Calculated properties

Compound	Space group	Method	Result
YbBi₂O₄I	No. 123	r2SCAN shifted to the HSE06 gap	computed excess of the optical onset over the energy gap 1.05 eV; direct absorption onset at α = 10 μm⁻¹ 3.80 eV; optical absorption coefficient for vertical transitions at a wavelength of 589 nm 0.00 per μm; photovoltaic efficiency limit of a 0.5 μm film from direct optical transitions 8.9 %
RbNaPtP2	Cmcm	r2SCAN shifted to the HSE06 gap	computed excess of the optical onset over the energy gap 0.22 eV; direct absorption onset at α = 10 μm⁻¹ 1.66 eV; optical absorption coefficient for vertical transitions at a wavelength of 589 nm 23 per μm; photovoltaic efficiency limit of a 0.5 μm film from direct optical transitions 25.1 %
LaBiS₃	No. 11	r2SCAN+rVV10 shifted to the HSE06 gap	computed excess of the optical onset over the energy gap 0.39 eV; direct absorption onset at α = 10 μm⁻¹ 2.76 eV; optical absorption coefficient for vertical transitions at a wavelength of 589 nm 0.12 per μm; photovoltaic efficiency limit of a 0.5 μm film from direct optical transitions 14.5 %
Fr₂Rh₃Se₄	No. 69	r2SCAN+rVV10 shifted to the HSE06 gap	computed excess of the optical onset over the energy gap 0.17 eV; direct absorption onset at α = 10 μm⁻¹ 2.21 eV; optical absorption coefficient for vertical transitions at a wavelength of 589 nm 0.62 per μm; photovoltaic efficiency limit of a 0.5 μm film from direct optical transitions 22.7 %
K2AuO2	I4/mmm	r2SCAN shifted to the HSE06 gap	computed excess of the optical onset over the energy gap 0.25 eV; direct absorption onset at α = 10 μm⁻¹ 1.73 eV; photovoltaic efficiency limit of a 0.5 μm film from direct optical transitions 10.0 %
Zn₂InTeO₆	No. 15	r2SCAN shifted to the HSE06 gap	computed excess of the optical onset over the energy gap 0.29 eV; direct absorption onset at α = 10 μm⁻¹ 1.19 eV; optical absorption coefficient for vertical transitions at a wavelength of 589 nm 0.39 per μm; photovoltaic efficiency limit of a 0.5 μm film from direct optical transitions 14.9 %
Sr₂ZnNpS₅	No. 36	r2SCAN shifted to the HSE06 gap	computed excess of the optical onset over the energy gap 0.28 eV; direct absorption onset at α = 10 μm⁻¹ 3.60 eV; optical absorption coefficient for vertical transitions at a wavelength of 589 nm 0.00 per μm; photovoltaic efficiency limit of a 0.5 μm film from direct optical transitions 8.5 %
ZrOSe	No. 129	r2SCAN shifted to the HSE06 gap	computed excess of the optical onset over the energy gap 0.50 eV; direct absorption onset at α = 10 μm⁻¹ 2.45 eV; optical absorption coefficient for vertical transitions at a wavelength of 589 nm 4.2 per μm; photovoltaic efficiency limit of a 0.5 μm film from direct optical transitions 20.3 %
CaMg14TiO16	Pmmm	r2SCAN+U shifted to the HSE06 gap	computed excess of the optical onset over the energy gap 2.41 eV; direct absorption onset at α = 10 μm⁻¹ 4.20 eV; optical absorption coefficient for vertical transitions at a wavelength of 589 nm 0.024 per μm; photovoltaic efficiency limit of a 0.5 μm film from direct optical transitions 0.7 %
Bi₂Po₂S	No. 166	r2SCAN+rVV10 shifted to the HSE06 gap	computed excess of the optical onset over the energy gap 0.49 eV; direct absorption onset at α = 10 μm⁻¹ 1.31 eV; optical absorption coefficient for vertical transitions at a wavelength of 589 nm 75 per μm; photovoltaic efficiency limit of a 0.5 μm film from direct optical transitions 5.0 %
Ra₂Fe₂O₅	No. 123	r2SCAN+U shifted to the HSE06 gap	computed excess of the optical onset over the energy gap 0.99 eV; direct absorption onset at α = 10 μm⁻¹ 3.71 eV; optical absorption coefficient for vertical transitions at a wavelength of 589 nm 0.00 per μm; photovoltaic efficiency limit of a 0.5 μm film from direct optical transitions 2.4 %
CsSBr₂	No. 5	r2SCAN+rVV10 shifted to the HSE06 gap	computed excess of the optical onset over the energy gap 0.00 eV; direct absorption onset at α = 10 μm⁻¹ 2.98 eV; optical absorption coefficient for vertical transitions at a wavelength of 589 nm 0.00 per μm; photovoltaic efficiency limit of a 0.5 μm film from direct optical transitions 5.7 %
CmCd₃P₃	No. 194	r2SCAN shifted to the HSE06 gap	computed excess of the optical onset over the energy gap 0.46 eV; direct absorption onset at α = 10 μm⁻¹ 2.07 eV; optical absorption coefficient for vertical transitions at a wavelength of 589 nm 12 per μm; photovoltaic efficiency limit of a 0.5 μm film from direct optical transitions 23.0 %
FrRbAg₂Te₂	No. 164	r2SCAN+rVV10 shifted to the HSE06 gap	computed excess of the optical onset over the energy gap 0.02 eV; direct absorption onset at α = 10 μm⁻¹ 2.18 eV; optical absorption coefficient for vertical transitions at a wavelength of 589 nm 7.8 per μm; photovoltaic efficiency limit of a 0.5 μm film from direct optical transitions 32.1 %
LaGd3S6	P21/m	r2SCAN shifted to the HSE06 gap	computed excess of the optical onset over the energy gap 0.67 eV; direct absorption onset at α = 10 μm⁻¹ 3.47 eV; optical absorption coefficient for vertical transitions at a wavelength of 589 nm 0.021 per μm; photovoltaic efficiency limit of a 0.5 μm film from direct optical transitions 8.6 %
BaTeSe	No. 9	r2SCAN+rVV10 shifted to the HSE06 gap	computed excess of the optical onset over the energy gap 0.05 eV; direct absorption onset at α = 10 μm⁻¹ 1.60 eV; photovoltaic efficiency limit of a 0.5 μm film from direct optical transitions 31.3 %